Calculated properties

According to PBE0-D3(BJ) on r²SCAN+rVV10 geometries, the reaction Si-CH3 + HBr → Si-Br + CH4 of one molecule with one Si-CH3 bond in porous organosilicate glass (SiCOH) with a CH3:Si ratio of 2:3 (Si27C18O45H54 model) (scissile bond of 1.84 Å chosen to give a low-energy transition structure, attacked Si center bearing 3 O and 1 C, departing C bearing 3 H and 1 Si, angled 111°, 111° and 112° from that bond) (remark: the same calculation in r2SCAN+rVV10 missed its lab check on reaction energies; the glass is a bond-switching model) has a reaction energy (from the free gas and the empty glass, with the by-product removed to the gas, negative if favourable) of -1.03 eV. At the r²SCAN+rVV10 level, GaN(0001) with OH on three of every four top Ga atoms and H2O on the fourth, with adsorbed MoF6 (coverage 0.95 per nm², reacted: MoOF6 (with O from the surface, on Ga)) (remark: not checked against measurements; the slab has an unscreened polarization field; the surface is metastable, as it has a lower form; other products may be lower) shows a reactive adsorption energy from the gas (negative if exothermic) of -2.23 eV. According to r²SCAN+rVV10, the etch step *Zn + *SH + HBr(g) → *Zn-Br + H2S(g) (HBr turning SH into H2S; once the site has reacted with 1 HBr) on bare zinc-blende ZnS(110) (1.22 nm² cell) has a length of the new Zn-Br bond in the product of 2.51 Å. At the HISS level, interstitial oxygen close to the interface of SiO2 with the (1-100) face of 4H-SiC (located 0.1 Å inside the amorphous SiO2 layer from interface 2, coordinated by 1 C + 2 Si at charge +2 and by 2 Si at charge -2) (remark: one site in one model; the same calculation in HSE06 missed its lab check) shows a transition level above valence band of 4H-SiC (+2/+1) of 0.39 eV and a transition level above valence band of 4H-SiC (+1/0) of 1.33 eV. At the rev-vdW-DF2//r²SCAN+rVV10 level, the reaction O(g) → O(surface) on initially unpassivated palladium (111) surface with oxygen adsorbed to an areal density of 11.4 atoms/nm² (simulation cell with a 0.79 nm² cross-section parallel to the surface) (remark: r2SCAN+rVV10 missed its lab check; a rebuilt layer, which a real surface needn't reach; its electronic state is in doubt; r2SCAN+rVV10's magnetism here may be an artefact) shows a mean reaction energy (from zero up to this coverage) of -3.99 eV. According to r2SCAN, the In_{Ge}–Li_{i} center in diamond-cubic Ge (at the measured lattice, charge 0, C3v symmetry, local vibrational mode: the 2nd highest of 2, 2-fold degenerate) has an isotope shift of the harmonic wavenumber (⁶Li in place of ⁷Li at the defect's Li) of 21.5 cm-1. According to G0W0@ωB97X-D3(BJ)//ωB97X-D3(BJ), gaseous RuCl3(NH2) (name: amidotrichlororuthenium) (remark: not checked against measurements) has a binding energy of occupied level 13 (counted from the highest, with levels of like energy grouped) of 18.6 eV, a binding energy of occupied level 14 (counted from the highest, with levels of like energy grouped) of 24.1 eV, a binding energy of occupied level 15 (counted from the highest, with levels of like energy grouped) of 24.9 eV and a binding energy of occupied level 16 (counted from the highest, with levels of like energy grouped) of 27.9 eV. At the BEEF-vdW + harmonic transition-state theory on rescaled rev-vdW-DF2 geometries and vibrations level, outward diffusion of S at the Si-terminated NiSi2(111) surface (2.0 S atoms/nm², from its most stable site up to 2.58 Å deep to that on the surface) (remark: not checked against measurements; a host atom moved far off its site; metastable, as a structure with a displaced host atom lies lower; the saddle leads to a state with a displaced host atom) shows a log10 of the rate constant in s⁻¹ (200 °C) of 12.0, a log10 of the rate constant in s⁻¹ (300 °C) of 12.2 and a log10 of the rate constant in s⁻¹ (400 °C) of 12.3. According to HSE06, Pt on Zr's site in monoclinic ZrO2 [P21/c] (charge -3, spin 1/2, about C1 symmetry, nucleus: O with 4 Zr at 2.10 to 2.30 Å, 4.63 Å from the atom with the most spin) (remark: this charge is never the stable one) has a net p spin on the atom (in its PAW sphere) of 0.005 electrons. According to PBEsol, the band of the Si-N stretch of NH bonded to two Si (mixed with the Si-N stretch of NH2 bonded to Si; one mode per cell) at the reacting site after the step N-H* + Hf(NMe2)4 → N-Hf(NMe2)3* + HNMe2 on amorphous Si3N4 with surface NH2 (4.3 nm⁻²) and NH (4.3 nm⁻²) (cell covering 1.2 square nanometres) (remark: not checked against measurements; one small patch, and a learned potential made the glass; the product may have lower forms) has an infrared intensity (per cell, field normal to the surface) of 0.5 km/mol. At the rev-vdW-DF2//r²SCAN+rVV10 level, the reaction H2O(g) → O(surface) + H2(g) on initially bare cubic TaN(100), after adsorbing 15.6 O per nm² (0.77 nm² cell) (remark: not checked against measurements; a rebuilt layer, which a real surface needn't reach; r2SCAN+rVV10's magnetism here may be an artefact; the slab may be too thin; the starting surface has a lower form) shows a mean reaction energy (from zero up to this coverage) of -1.64 eV. At the r²SCAN on HSE06 geometries level, the N_{O}–Nb_{Hf} center in monoclinic HfO2 [P21/c, monoclinic] (net charge -1, electron spin 1/2, host O site with 4 bonds to Hf averaging 2.20 Å, symmetry close to C1) shows a net spin on all the Hf atoms of 0.07 electrons, a net spin on all the N atoms of 0.02 electrons, a net spin on all the Nb atoms of 0.73 electrons and a net spin on all the O atoms of 0.18 electrons.